Simulation summary

When a 3-atom Rh cluster on bare InP(110) (lowest form found, including any reaction with the surface) is calculated with r2SCAN+rVV10 (remark: an atom lies within the surface; it reacts with the surface, and a lower structure may well be missing), the net Hirshfeld spin moment of the cluster is 0.4 μB.